Relaxed structures from a DFT study of the gas-phase protolysis Ga(C2H5)2F + HF → Ga(C2H5)F2 + C2H6

They can include metastable forms and fragments. Learned potentials proposed many of the starting structures.

A free molecule (4 C, 1 F, 1 Ga and 10 H atoms, singlet), relaxed in ωB97X-D3(BJ):
16
pbc="F F F"
Ga -0.043 -0.069 0.032
C -0.608 0.392 -1.786
H -1.086 1.387 -1.741
H 0.299 0.538 -2.399
C -1.548 -0.636 -2.426
H -1.857 -0.332 -3.44
H -1.07 -1.625 -2.506
H -2.46 -0.777 -1.826
C 1.2 0.718 1.327
H 2.205 0.716 0.868
H 0.941 1.785 1.443
C 1.217 0.005 2.683
H 0.226 0.026 3.163
H 1.489 -1.057 2.578
H 1.935 0.468 3.38
F -0.839 -1.539 0.65

The reactants' complex (4 C, 2 F, 1 Ga and 11 H atoms, singlet), relaxed in ωB97X-D3(BJ):
18
pbc="F F F"
Ga -0.159 -0.039 0.253
C -0.288 -1.983 0.382
H -1.065 -2.216 1.132
H 0.656 -2.364 0.809
C -0.603 -2.666 -0.954
H 0.186 -2.475 -1.698
H -0.694 -3.759 -0.841
H -1.547 -2.295 -1.382
C 0.405 1.478 1.347
H 1.372 1.225 1.814
H -0.312 1.569 2.182
C 0.498 2.795 0.568
H 0.792 3.634 1.22
H -0.465 3.055 0.102
H 1.241 2.731 -0.243
F -1.209 0.568 -1.173
F 1.062 0.25 -1.661
H 0.13 0.491 -1.856
